Relaxed structures from a DFT study of a Si dangling bond (backed by two O and one Si) near the interface of SiO2 on Si(110)

They can include metastable forms and reference structures, such as a clean host or a free molecule. Learned potentials proposed many of the starting structures, and made any amorphous part.

A reaction's end (ClH7O73Si152), relaxed in r2SCAN:
233
Lattice="10.8886 0 0 0 11.5491 0 -0.1241 0.8352 31.0585" pbc="T T T"
Si 1.517 0.32 0.622
Si 7.933 2.154 0.632
Si 1.512 4.067 0.577
Si 7.966 6.082 0.645
Si 2.85 6.031 0.679
Si 1.44 7.898 0.662
Si 2.731 9.866 0.702
Si 6.627 0.21 0.838
Si 2.922 2.198 0.801
Si 6.681 4.131 0.849
Si 8.07 9.93 0.805
Si 6.692 8.033 0.861
Si 9.507 2.193 2.437
Si 0.018 0.293 2.491
Si 0.028 4.11 2.462
Si 9.526 6.038 2.452
Si -0.001 7.957 2.542
Si 9.544 9.905 2.617
Si 4.067 6.034 2.693
Si 3.997 9.879 2.691
Si 5.354 0.241 2.771
Si 4.071 2.201 2.809
Si 5.407 4.119 2.781
Si 5.383 7.988 2.775
Si 8.187 2.189 4.448
Si 1.299 0.276 4.503
Si 1.294 4.122 4.486
Si 8.193 6.04 4.455
Si 1.302 7.96 4.522
Si 6.825 0.262 4.578
Si 2.64 2.2 4.623
Si 6.842 4.119 4.594
Si 2.658 6.04 4.555
Si 6.83 7.965 4.596
Si 2.64 9.892 4.576
Si 8.186 9.892 4.553
Si 10.858 0.269 6.448
Si 9.503 2.191 6.412
Si 10.851 4.121 6.426
Si 9.501 6.047 6.423
Si 5.428 0.27 6.474
Si 4.063 2.197 6.492
Si 5.436 4.118 6.482
Si 4.063 6.039 6.453
Si 5.428 7.965 6.488
Si 10.86 7.963 6.462
Si 4.059 9.893 6.464
Si 9.512 9.891 6.484
Si 8.138 2.193 8.342
Si 1.341 4.119 8.348
Si 1.349 0.268 8.368
Si 6.778 0.268 8.395
Si 2.704 2.196 8.402
Si 6.782 4.118 8.401
Si 2.709 6.041 8.377
Si 8.134 6.047 8.351
Si 1.351 7.965 8.376
Si 6.774 7.969 8.415
Si 2.71 9.891 8.396
Si 8.136 9.891 8.392
Si 4.059 2.193 10.321
Si 9.508 2.191 10.261
Si -0.027 4.123 10.265
Si 5.421 4.119 10.318
Si 4.065 6.045 10.303
Si 9.504 6.049 10.267
Si -0.013 7.967 10.299
Si 5.423 7.97 10.344
Si 4.061 9.891 10.331
Si 9.513 9.888 10.298
Si -0.019 11.814 10.29
Si 5.418 11.816 10.313
Si 2.68 2.193 12.223
Si 8.144 2.188 12.181
Si 1.334 4.128 12.187
Si 6.791 4.12 12.227
Si 2.703 6.048 12.216
Si 8.148 6.05 12.195
Si 1.34 7.971 12.235
Si 8.161 9.89 12.222
Si 1.335 11.807 12.224
Si 6.792 11.805 12.218
Si 6.788 7.978 12.271
Si 2.704 9.892 12.26
Si 4.069 2.177 14.114
Si 9.527 2.184 14.076
Si -0.025 4.118 14.101
Si 5.412 4.106 14.137
Si 4.087 6.063 14.122
Si 9.505 6.056 14.11
Si 5.417 11.817 14.127
Si -0.015 7.971 14.166
Si 5.424 7.987 14.211
Si 4.043 9.896 14.214
Si 9.503 9.885 14.154
Si -0.018 11.808 14.151
Si 1.461 4.094 15.922
Si 8.213 2.188 16
Si 6.795 4.084 16.033
Si 8.085 6.039 15.981
Si 2.712 6.057 16.012
Si 8.073 9.907 16.029
Si 6.783 11.852 16.03
Si 2.775 2.156 16.057
Si 1.307 7.966 16.126
Si 1.323 11.842 16.096
Si 6.715 7.979 16.199
Si 2.674 9.897 16.166
Si 0.185 4.155 17.823
Si 9.523 5.922 17.796
Si 9.626 2.315 17.901
Si 4.04 5.968 17.938
Si 10.658 7.974 17.934
Si 9.408 9.968 17.926
Si 4.131 2.177 17.999
Si 5.469 4.102 17.983
Si -0.047 11.82 18.034
Si 5.473 11.797 17.978
Si 5.27 7.934 18.161
Si 4 9.988 18.15
O 8.587 2.755 19.111
O 8.609 5.511 19.119
H 3.241 2.183 19.198
O 1.072 4.211 19.231
O 3.134 5.882 19.308
O 8.521 10.051 19.323
O 6.44 11.697 19.312
O 6.375 4.14 19.372
O 0.868 11.633 19.394
O 3.174 10.361 19.543
O 6.024 7.643 19.62
Si 7.96 4.136 19.686
Si 1.899 5.275 20.139
Si 0.268 7.932 20.196
Si 7.431 10.818 20.233
Si 1.784 10.678 20.335
O 0.933 6.49 20.552
O 1.111 9.246 20.637
H 9.847 7.98 20.873
Si 6.053 8.184 21.138
O 6.648 9.688 21.089
O 8.295 4.109 21.245
O 8.113 11.848 21.276
O 2.444 4.56 21.473
O 4.58 8.266 21.823
O 1.934 11.438 21.751
O 6.909 7.192 22.121
O 3.047 2.13 22.313
O 4.921 3.986 22.322
Si 3.323 3.712 22.505
Si 7.696 0.829 22.746
O 6.601 2.009 22.682
Si 8.698 4.577 22.711
O 9.13 6.159 22.78
Si 2.077 0.993 22.929
H 10.775 6.72 23.07
Cl 0.882 7.54 23.224
Si 6.058 3.385 23.322
O 9.959 3.742 23.252
Si 8.036 7.272 23.294
O 0.694 1.69 23.415
Si 4.404 8.378 23.434
O 8.371 8.861 23.444
O 9.009 1.304 23.531
O 7.003 11.18 23.548
O 7.334 4.359 23.568
O 3.178 9.34 23.814
Si 10.2 2.295 23.959
O 4.073 6.903 24.034
O 2.943 4.059 24.053
O 5.792 8.952 24.065
Si 7.206 9.736 24.2
O 2.741 11.856 24.246
H 0.399 9.402 24.442
O 0.797 10.229 24.739
O 5.335 3.185 24.765
Si 2.404 10.367 24.807
O 7.827 6.832 24.854
Si 3.93 3.781 25.322
O 10.108 2.523 25.567
Si 3.647 6.674 25.587
O 2.052 6.797 25.821
O 7.599 9.963 25.75
O 10.295 7.118 25.967
O 9.046 4.863 26.131
O 4.149 5.209 26.064
Si 8.808 6.463 26.101
H 6.643 0.727 26.279
O 3.273 2.704 26.311
O 2.912 10.098 26.326
O 4.378 7.862 26.388
Si 9.451 3.42 26.745
Si 0.797 7.021 26.801
Si 6.779 10.914 26.795
O 5.345 10.258 27.034
Si 4.082 9.288 27.097
O 8.118 2.779 27.415
O 8.114 7.041 27.435
O 1.376 1.334 27.576
Si 2.646 2.315 27.734
O 1.035 8.359 27.659
O 0.752 5.834 27.873
O 10.473 3.563 27.994
O 7.505 10.924 28.236
O 9.882 12.059 28.369
O 2.164 3.675 28.483
O 9.701 9.453 28.497
O 3.724 1.512 28.64
O 3.838 8.885 28.65
Si 0.751 4.448 28.666
O 7.397 4.945 28.72
Si 7.45 3.346 28.781
Si 7.407 6.545 28.793
Si 0.377 9.208 28.846
Si 0.56 12.149 28.758
O 5.922 2.851 28.866
O 5.892 7.118 28.874
O 1.13 10.641 28.936
Si 8.952 10.834 28.893
Si 4.746 7.974 29.643
Si 4.797 2.069 29.709
O 8.302 2.895 30.097
O 8.289 6.989 30.092
O 0.703 1.363 30.183
O 0.505 4.748 30.236
O 0.49 8.512 30.3
O 3.751 6.969 30.435
O 8.865 10.894 30.502
O 5.516 0.896 30.558
H 3.55 10.704 30.62
O 4.006 3.051 30.724
O 5.507 8.975 30.655
H 5.601 5.029 30.775

A reaction's end (ClH7O73Si152), relaxed in r2SCAN:
233
Lattice="10.8886 0 0 0 11.5491 0 -0.1241 0.8352 31.0585" pbc="T T T"
Si 1.504 4.077 0.534
Si 1.503 0.3 0.609
Si 7.924 2.138 0.631
Si 7.952 6.066 0.64
Si 2.848 6.02 0.698
Si 1.428 7.882 0.652
Si 2.722 9.85 0.694
Si 6.618 0.195 0.842
Si 2.9 2.19 0.767
Si 6.679 8.021 0.843
Si 8.063 9.915 0.81
Si 6.672 4.114 0.851
Si 9.503 2.183 2.432
Si 0.022 4.101 2.434
Si 9.519 6.031 2.444
Si 0.015 0.283 2.488
Si -0.002 7.947 2.543
Si 9.541 9.894 2.62
Si 4.066 6.033 2.706
Si 3.991 9.872 2.685
Si 5.341 0.239 2.769
Si 4.05 2.198 2.787
Si 5.397 4.11 2.781
Si 5.383 7.985 2.768
Si 8.187 2.187 4.446
Si 1.299 0.273 4.499
Si 1.292 4.12 4.468
Si 8.193 6.036 4.452
Si 1.302 7.957 4.526
Si 6.822 0.262 4.574
Si 2.639 2.199 4.615
Si 6.841 4.114 4.591
Si 2.657 6.037 4.564
Si 6.832 7.963 4.591
Si 2.641 9.889 4.575
Si 8.186 9.891 4.556
Si -0.023 0.271 6.448
Si 9.509 2.192 6.41
Si 10.858 4.123 6.419
Si 9.507 6.048 6.42
Si 5.434 0.272 6.476
Si 4.068 2.2 6.485
Si 5.444 4.12 6.485
Si 4.069 6.04 6.46
Si -0.023 7.965 6.469
Si 5.435 7.967 6.487
Si 4.066 9.894 6.464
Si 9.517 9.894 6.485
Si 8.152 2.2 8.345
Si 1.352 4.126 8.344
Si 1.36 0.275 8.367
Si 6.791 0.275 8.396
Si 2.716 2.203 8.399
Si 6.795 4.125 8.403
Si 2.72 6.047 8.386
Si 8.149 6.054 8.353
Si 1.361 7.971 8.386
Si 6.787 7.975 8.414
Si 2.722 9.898 8.4
Si 8.149 9.898 8.395
Si -0.002 0.276 10.293
Si 5.437 0.278 10.317
Si 4.078 2.205 10.316
Si 9.524 2.202 10.264
Si -0.007 4.134 10.269
Si 5.44 4.131 10.323
Si 4.084 6.057 10.308
Si 9.524 6.062 10.27
Si 0.008 7.979 10.32
Si 5.442 7.982 10.346
Si 4.079 9.902 10.334
Si 9.53 9.898 10.302
Si 2.709 2.209 12.222
Si 8.163 2.205 12.188
Si 1.366 4.149 12.189
Si 6.812 4.14 12.234
Si 2.734 6.066 12.228
Si 8.171 6.069 12.198
Si 8.181 9.902 12.226
Si 1.362 11.823 12.222
Si 6.812 11.818 12.224
Si 1.37 7.986 12.263
Si 6.805 7.993 12.276
Si 2.732 9.909 12.271
Si 4.107 2.196 14.11
Si 9.573 2.216 14.065
Si 0.009 4.149 14.102
Si 4.104 6.084 14.148
Si 9.533 6.084 14.111
Si 0.007 11.825 14.145
Si 5.456 11.834 14.147
Si 5.444 4.13 14.154
Si 0.022 7.991 14.206
Si 5.446 8.006 14.222
Si 4.067 9.914 14.232
Si 9.535 9.896 14.15
Si 1.479 4.113 15.938
Si 2.795 2.179 16.036
Si 8.294 2.236 16.001
Si 6.843 4.116 16.045
Si 2.721 6.08 16.04
Si 8.111 6.085 15.978
Si 8.126 9.914 16.032
Si 6.893 11.899 16.008
Si 1.357 11.86 16.08
Si 1.307 7.989 16.212
Si 6.729 8.011 16.216
Si 2.699 9.918 16.194
Si 0.2 4.171 17.842
Si 9.53 5.908 17.802
Si 9.682 2.297 17.934
Si 5.583 11.893 17.924
Si 4.16 2.211 17.953
Si 5.495 4.126 17.98
Si 4.054 5.992 17.96
Si 9.436 9.988 17.952
Si 0.022 11.801 18.03
Si 10.652 7.963 18.078
Si 4.124 10.109 18.103
Si 5.258 7.977 18.176
O 8.615 2.674 19.141
O 8.591 5.405 19.068
H 3.29 2.2 19.166
O 1.016 4.324 19.28
O 3.154 5.875 19.336
O 8.498 10.178 19.294
O 6.435 11.801 19.333
O 6.377 4.06 19.384
O 0.953 11.536 19.367
O 3.483 10.784 19.498
Si 7.962 4.052 19.699
O 5.943 7.643 19.651
H 8.383 7.289 19.999
H 8.536 8.013 20.018
Si 1.932 5.29 20.202
Si 0.659 8.035 20.247
Si 7.407 10.887 20.243
O 1.853 9.118 20.275
Si 2.048 10.731 20.253
O 1.094 6.564 20.761
O 6.634 9.716 21.053
Si 6.019 8.222 21.153
O 8.296 4.09 21.253
O 8.08 11.87 21.332
O 2.447 4.456 21.467
Cl 10.316 8.848 21.681
O 1.94 11.363 21.736
O 4.543 8.331 21.823
O 6.836 7.23 22.164
O 4.895 3.941 22.348
O 3.048 2.039 22.362
Si 3.308 3.629 22.526
Si 8.687 4.588 22.721
Si 7.655 0.817 22.81
O 6.555 1.989 22.759
O 9.076 6.165 22.789
Si 2.029 0.919 22.929
O 9.934 3.723 23.258
Si 7.983 7.248 23.328
O 0.636 1.636 23.357
Si 6.037 3.385 23.368
Si 4.342 8.367 23.429
O 8.966 1.286 23.603
O 7.32 4.347 23.572
O 8.268 8.838 23.566
O 6.954 11.164 23.594
O 3.051 9.243 23.798
Si 10.177 2.28 23.962
O 4.07 6.866 23.998
O 2.888 3.993 24.055
O 5.672 8.993 24.123
H 0.281 9.504 24.096
Si 7.105 9.73 24.279
O 2.581 11.735 24.266
O 5.309 3.245 24.817
Si 2.284 10.234 24.824
O 7.729 6.766 24.871
O 0.697 9.924 24.853
Si 3.864 3.77 25.342
Si 3.553 6.678 25.53
O 10.142 2.513 25.574
O 1.95 6.915 25.616
O 7.487 9.969 25.827
O 10.223 7.1 25.893
O 9.021 4.828 26.13
O 3.968 5.212 26.078
Si 8.755 6.423 26.083
O 3.25 2.652 26.314
O 2.826 10.04 26.34
H 6.507 0.722 26.376
O 4.291 7.83 26.381
Si 9.453 3.397 26.747
Si 0.745 7.017 26.685
Si 6.672 10.907 26.879
Si 3.996 9.24 27.121
O 5.247 10.228 27.122
O 8.122 2.743 27.414
O 8.104 7.005 27.438
O 1.356 1.283 27.576
Si 2.629 2.259 27.739
O 0.836 5.742 27.659
O 0.955 8.28 27.658
O 10.459 3.557 28.008
O 7.444 10.915 28.298
O 9.85 12.018 28.354
O 2.158 3.616 28.495
O 9.643 9.416 28.513
O 3.712 1.46 28.643
Si 0.775 4.451 28.601
O 7.36 4.911 28.709
O 3.761 8.804 28.668
Si 0.528 12.098 28.75
Si 7.44 3.312 28.772
Si 7.385 6.511 28.788
Si 0.322 9.154 28.84
O 5.916 2.797 28.851
O 5.873 7.096 28.864
O 1.087 10.585 28.913
Si 8.914 10.809 28.905
Si 4.726 7.938 29.647
Si 4.787 2.033 29.703
O 8.291 2.878 30.096
O 8.27 6.951 30.087
O 0.671 1.31 30.176
O 0.545 4.856 30.153
O 0.461 8.479 30.303
O 3.769 6.924 30.472
O 8.869 10.888 30.516
O 5.503 0.87 30.568
O 5.493 8.961 30.637
H 3.539 10.69 30.611
O 3.999 3.029 30.706
H 5.594 5.006 30.775

A reaction's end (ClH7O73Si152), relaxed in r2SCAN:
233
Lattice="10.8886 0 0 0 11.5491 0 -0.1241 0.8352 31.0585" pbc="T T T"
Si 1.513 4.069 0.524
Si 1.534 0.298 0.613
Si 7.942 2.13 0.625
Si 7.969 6.061 0.639
Si 1.444 7.88 0.649
Si 2.855 6.01 0.702
Si 2.742 9.844 0.696
Si 6.632 0.19 0.833
Si 2.921 2.19 0.765
Si 6.69 4.107 0.844
Si 6.699 8.015 0.845
Si 8.081 9.914 0.798
Si 9.513 2.172 2.43
Si 0.032 4.089 2.426
Si 9.532 6.02 2.443
Si 0.026 0.273 2.481
Si 0.008 7.938 2.537
Si 9.551 9.885 2.615
Si 4.074 6.025 2.708
Si 4.004 9.864 2.686
Si 5.351 0.232 2.76
Si 4.064 2.194 2.786
Si 5.41 4.104 2.774
Si 5.394 7.976 2.766
Si 8.192 2.175 4.441
Si 8.199 6.024 4.448
Si 1.304 0.261 4.495
Si 1.296 4.107 4.463
Si 1.306 7.945 4.52
Si 8.19 9.88 4.549
Si 6.826 0.25 4.568
Si 2.644 2.187 4.61
Si 6.846 4.103 4.588
Si 2.661 6.025 4.562
Si 6.838 7.951 4.59
Si 2.645 9.877 4.57
Si -0.025 0.256 6.443
Si 9.508 2.178 6.407
Si 10.857 4.108 6.412
Si 9.505 6.032 6.417
Si 5.432 0.257 6.467
Si 4.066 2.185 6.482
Si 5.441 4.104 6.479
Si 4.067 6.025 6.458
Si -0.026 7.951 6.46
Si 5.434 7.951 6.482
Si 4.064 9.879 6.458
Si 9.515 9.879 6.483
Si 8.144 2.182 8.339
Si 1.345 4.108 8.34
Si 8.14 6.035 8.347
Si 1.352 0.256 8.365
Si 6.783 0.257 8.388
Si 2.708 2.184 8.395
Si 6.786 4.106 8.399
Si 2.713 6.029 8.38
Si 1.353 7.953 8.376
Si 6.78 7.956 8.412
Si 2.714 9.879 8.39
Si 8.141 9.88 8.393
Si 4.063 2.183 10.316
Si 9.512 2.181 10.259
Si -0.02 4.113 10.263
Si 5.424 4.108 10.318
Si 4.069 6.035 10.306
Si 9.509 6.038 10.266
Si -0.009 7.956 10.304
Si 5.428 7.96 10.341
Si 4.065 9.88 10.323
Si 9.517 9.878 10.305
Si -0.014 11.804 10.29
Si 5.423 11.806 10.305
Si 2.688 2.184 12.222
Si 8.147 2.181 12.18
Si 1.343 4.121 12.188
Si 6.792 4.112 12.23
Si 2.711 6.04 12.223
Si 8.149 6.04 12.192
Si 1.345 7.96 12.244
Si 8.165 9.88 12.232
Si 1.339 11.799 12.224
Si 6.795 11.796 12.209
Si 6.791 7.969 12.271
Si 2.708 9.883 12.252
Si 4.077 2.171 14.115
Si 9.536 2.184 14.072
Si -0.017 4.115 14.103
Si 5.421 4.1 14.15
Si 9.504 6.045 14.108
Si 4.091 6.056 14.135
Si 5.426 11.808 14.119
Si -0.017 7.958 14.175
Si 5.428 7.981 14.212
Si 4.045 9.888 14.203
Si 9.507 9.875 14.17
Si -0.018 11.802 14.152
Si 1.458 4.095 15.938
Si 8.237 2.192 16.004
Si 8.087 6.04 15.981
Si 2.717 6.052 16.029
Si 6.82 11.852 16.003
Si 2.771 2.155 16.053
Si 6.801 4.08 16.054
Si 1.294 7.951 16.145
Si 2.655 9.883 16.139
Si 8.094 9.892 16.063
Si 1.322 11.839 16.094
Si 6.717 7.973 16.203
Si 0.176 4.173 17.839
Si 9.505 5.923 17.811
Si 9.644 2.309 17.917
Si 5.471 11.789 17.902
Si 4.13 2.165 17.985
Si 5.468 4.091 18.008
Si 4.038 5.962 17.965
Si 10.669 7.958 17.999
Si 9.414 9.97 17.987
Si 4.021 9.98 18.072
Si -0.024 11.807 18.05
Si 5.271 7.93 18.159
O 8.582 2.745 19.107
O 8.581 5.503 19.121
H 3.244 2.143 19.189
O 1.012 4.298 19.271
O 3.115 5.898 19.329
O 6.393 11.64 19.253
O 6.369 4.113 19.402
O 8.548 10.109 19.394
O 0.904 11.586 19.397
O 3.261 10.405 19.483
O 5.996 7.692 19.639
Si 7.959 4.119 19.703
Si 1.906 5.286 20.197
Si 0.408 7.934 20.242
Si 7.388 10.858 20.243
Si 1.897 10.688 20.316
O 1.319 9.21 20.646
O 1.033 6.527 20.757
H 10.013 8.078 20.993
O 6.66 9.709 21.125
Si 6.007 8.226 21.162
O 7.94 11.998 21.239
O 8.331 4.093 21.252
O 2.454 4.47 21.461
O 2.113 11.493 21.69
O 4.524 8.359 21.82
H 10.057 9.378 22.024
O 6.8 7.201 22.159
O 4.921 4.063 22.372
O 3.13 2.12 22.464
Cl 10.26 10.576 22.47
Si 3.339 3.72 22.555
Si 8.735 4.628 22.703
Si 7.628 0.908 22.755
O 6.476 2.029 22.78
O 9.082 6.218 22.755
Si 2.087 0.984 22.934
O 10.028 3.838 23.247
O 0.657 1.683 23.31
Si 7.948 7.235 23.323
Si 6.051 3.458 23.379
Si 4.339 8.423 23.434
O 8.948 1.473 23.469
O 8.26 8.817 23.511
O 7.38 4.361 23.568
O 7.056 11.212 23.574
O 3.059 9.298 23.847
Si 10.209 2.367 23.909
O 4.092 6.918 24.006
O 2.909 4.112 24.075
O 5.686 9.067 24.085
Si 7.142 9.764 24.233
O 2.549 11.772 24.285
H 0.164 9.959 24.398
O 5.335 3.338 24.834
O 7.73 6.766 24.871
Si 2.325 10.286 24.91
O 0.775 9.912 25.143
Si 3.884 3.841 25.356
O 10.147 2.534 25.529
Si 3.568 6.719 25.535
O 1.966 6.943 25.609
O 7.532 9.979 25.785
O 10.23 7.121 25.896
O 9.036 4.842 26.128
O 3.988 5.266 26.115
Si 8.766 6.436 26.083
O 3.273 2.692 26.293
H 6.455 12.237 26.316
O 4.318 7.86 26.382
O 2.965 10.136 26.39
Si 9.476 3.406 26.726
Si 0.759 7.041 26.676
Si 6.722 10.903 26.858
Si 4.063 9.247 27.167
O 5.372 10.145 27.234
O 8.154 2.743 27.405
O 8.109 7.019 27.436
O 1.405 1.296 27.559
O 0.848 5.756 27.644
Si 2.667 2.285 27.721
O 0.991 8.289 27.663
O 10.497 3.556 27.976
O 7.526 11.005 28.249
O 9.915 12.051 28.359
O 2.189 3.636 28.482
O 9.684 9.448 28.5
O 3.754 1.483 28.616
Si 0.799 4.462 28.582
O 7.415 4.91 28.71
O 3.768 8.778 28.692
Si 0.592 12.112 28.743
Si 7.48 3.311 28.768
Si 7.407 6.51 28.789
Si 0.359 9.172 28.834
O 5.952 2.813 28.857
O 5.886 7.07 28.875
O 1.139 10.595 28.912
Si 8.969 10.848 28.896
Si 4.817 2.042 29.694
Si 4.744 7.914 29.661
O 8.325 2.87 30.094
O 0.562 4.854 30.137
O 8.289 6.96 30.087
O 0.737 1.325 30.167
O 0.477 8.494 30.299
O 3.793 6.9 30.49
O 8.889 10.904 30.506
O 5.523 0.87 30.554
O 5.513 8.946 30.639
H 3.563 10.684 30.615
O 4.018 3.026 30.702
H 5.615 4.997 30.766

A reaction's end (ClH7O73Si152), relaxed in r2SCAN:
233
Lattice="10.8886 0 0 0 11.5491 0 -0.1241 0.8352 31.0585" pbc="T T T"
Si 1.503 4.077 0.532
Si 1.497 0.296 0.605
Si 7.918 2.138 0.636
Si 7.947 6.067 0.641
Si 1.426 7.879 0.645
Si 2.849 6.019 0.691
Si 2.718 9.848 0.69
Si 6.613 0.193 0.841
Si 2.893 2.186 0.767
Si 6.672 8.021 0.837
Si 8.058 9.914 0.804
Si 6.668 4.115 0.85
Si 9.499 2.183 2.432
Si 0.018 4.102 2.43
Si 9.514 6.031 2.444
Si 0.009 0.281 2.484
Si -0.006 7.946 2.536
Si 9.536 9.893 2.614
Si 4.063 6.033 2.702
Si 3.986 9.871 2.682
Si 5.336 0.238 2.768
Si 4.046 2.197 2.785
Si 5.393 4.11 2.78
Si 5.378 7.985 2.764
Si 8.183 2.187 4.445
Si 1.295 0.273 4.495
Si 1.287 4.12 4.464
Si 8.188 6.036 4.451
Si 1.298 7.957 4.519
Si 8.182 9.891 4.55
Si 6.817 0.262 4.572
Si 2.634 2.199 4.613
Si 6.836 4.114 4.589
Si 2.653 6.037 4.559
Si 6.828 7.964 4.587
Si 2.636 9.888 4.572
Si 10.861 0.272 6.444
Si 9.505 2.193 6.408
Si 10.854 4.124 6.415
Si 9.502 6.048 6.418
Si 5.429 0.273 6.474
Si 4.063 2.201 6.483
Si 5.439 4.121 6.483
Si 4.064 6.04 6.455
Si 5.431 7.967 6.482
Si 10.861 7.966 6.462
Si 4.061 9.895 6.46
Si 9.513 9.895 6.478
Si 8.148 2.2 8.342
Si 1.347 4.127 8.34
Si 1.356 0.276 8.364
Si 6.785 0.276 8.393
Si 2.712 2.205 8.397
Si 6.79 4.126 8.401
Si 2.716 6.048 8.38
Si 8.144 6.055 8.352
Si 1.357 7.973 8.377
Si 6.783 7.976 8.409
Si 2.717 9.899 8.397
Si 8.144 9.899 8.387
Si -0.005 0.279 10.29
Si 5.432 0.281 10.316
Si 4.074 2.208 10.315
Si 9.52 2.204 10.261
Si -0.013 4.135 10.264
Si 5.436 4.132 10.322
Si 4.08 6.058 10.303
Si 9.518 6.062 10.27
Si 0.002 7.981 10.308
Si 5.437 7.983 10.34
Si 4.075 9.904 10.331
Si 9.526 9.901 10.291
Si 2.706 2.211 12.223
Si 8.161 2.207 12.187
Si 1.359 4.148 12.183
Si 6.807 4.14 12.234
Si 2.728 6.065 12.221
Si 8.165 6.07 12.2
Si 1.366 7.988 12.244
Si 8.175 9.907 12.212
Si 1.358 11.827 12.221
Si 6.807 11.823 12.225
Si 6.802 7.996 12.267
Si 2.728 9.912 12.268
Si 4.097 2.2 14.117
Si 9.565 2.216 14.07
Si 0.004 4.15 14.098
Si 4.103 6.084 14.137
Si 9.527 6.082 14.115
Si 9.534 9.903 14.13
Si 0.008 11.83 14.147
Si 5.441 4.131 14.155
Si 0.013 7.993 14.178
Si 5.44 8.008 14.209
Si 4.065 9.921 14.228
Si 5.451 11.84 14.151
Si 1.474 4.127 15.933
Si 2.787 2.19 16.05
Si 8.281 2.23 16.006
Si 2.729 6.088 16.035
Si 8.114 6.076 15.993
Si 8.118 9.912 16
Si 6.874 11.893 16.026
Si 6.833 4.113 16.052
Si 1.348 11.866 16.095
Si 1.318 7.995 16.16
Si 6.733 8.007 16.191
Si 2.702 9.924 16.191
Si 0.197 4.189 17.839
Si 9.528 5.941 17.831
Si 9.668 2.325 17.939
Si 9.41 9.985 17.922
Si 5.552 11.886 17.949
Si 4.155 2.222 17.972
Si 5.492 4.145 17.998
Si 4.063 6.016 17.962
Si 10.68 7.983 18.008
Si -0.012 11.803 18.037
Si 4.11 10.08 18.122
Si 5.311 7.977 18.17
O 8.577 2.765 19.102
O 8.614 5.516 19.143
H 3.278 2.196 19.181
O 1.069 4.311 19.249
O 8.407 10.152 19.215
O 3.158 5.929 19.338
O 6.38 4.157 19.398
O 0.915 11.478 19.363
O 6.39 11.811 19.37
O 3.417 10.671 19.523
O 6.09 7.658 19.607
Si 7.967 4.14 19.716
Si 1.949 5.293 20.189
Si 0.597 7.982 20.187
Si 7.39 10.877 20.23
Si 1.987 10.695 20.291
O 1.715 9.105 20.462
O 1.051 6.529 20.737
H 10.588 1.891 20.846
H 0.15 2.474 20.761
Si 6.093 8.193 21.131
O 6.638 9.717 21.075
O 8.312 4.104 21.269
O 8.109 11.85 21.304
Cl 9.942 8.64 21.356
O 2.487 4.465 21.45
O 1.906 11.391 21.743
O 4.604 8.234 21.786
O 6.94 7.215 22.127
O 4.931 3.919 22.344
O 3.061 2.044 22.351
Si 3.339 3.631 22.514
Si 8.716 4.563 22.748
Si 7.696 0.79 22.793
O 6.597 1.966 22.76
Si 2.061 0.923 22.948
O 9.134 6.127 22.859
O 9.959 3.685 23.269
Si 8.038 7.232 23.338
Si 6.065 3.356 23.371
Si 4.386 8.32 23.39
O 0.697 1.629 23.461
O 9.021 1.239 23.572
O 7.346 4.316 23.595
O 8.326 8.821 23.589
O 6.997 11.138 23.58
O 3.1 9.214 23.74
Si 10.2 2.251 23.988
O 2.916 3.998 24.042
O 4.095 6.834 23.989
H 0.317 9.494 24.018
O 5.716 8.953 24.077
O 2.669 11.708 24.243
Si 7.139 9.705 24.269
O 5.32 3.212 24.813
O 0.739 9.928 24.763
Si 2.333 10.204 24.769
O 7.732 6.761 24.878
Si 3.88 3.755 25.334
Si 3.58 6.661 25.524
O 10.114 2.484 25.595
O 1.977 6.909 25.619
O 7.486 9.947 25.824
O 10.238 7.084 25.883
O 9.024 4.819 26.136
O 3.991 5.194 26.075
Si 8.765 6.414 26.084
O 3.247 2.644 26.302
O 2.836 9.99 26.295
H 6.523 0.713 26.355
O 4.333 7.812 26.365
Si 0.759 7.007 26.677
Si 9.443 3.388 26.759
Si 6.675 10.9 26.865
Si 4.012 9.22 27.098
O 5.243 10.233 27.106
O 8.111 2.74 27.426
O 8.124 7.001 27.443
O 1.357 1.277 27.568
O 0.954 8.274 27.649
Si 2.63 2.252 27.729
O 0.846 5.732 27.652
O 10.456 3.551 28.015
O 7.443 10.909 28.287
O 9.849 12.014 28.348
O 2.159 3.607 28.489
O 9.643 9.412 28.507
O 3.714 1.456 28.635
Si 0.777 4.445 28.598
O 3.767 8.79 28.646
O 7.365 4.912 28.717
Si 0.528 12.093 28.742
Si 7.434 3.314 28.782
Si 7.395 6.512 28.79
Si 0.322 9.149 28.831
O 5.908 2.807 28.858
O 5.882 7.096 28.862
O 1.089 10.579 28.901
Si 8.912 10.805 28.898
Si 4.728 7.934 29.637
Si 4.781 2.032 29.702
O 8.286 2.876 30.102
O 0.549 4.855 30.149
O 8.275 6.954 30.091
O 0.671 1.303 30.169
O 0.462 8.475 30.294
O 3.768 6.922 30.463
O 8.863 10.885 30.508
O 5.5 0.87 30.565
O 5.486 8.961 30.629
H 3.535 10.689 30.606
O 3.989 3.024 30.705
H 5.588 5.003 30.775
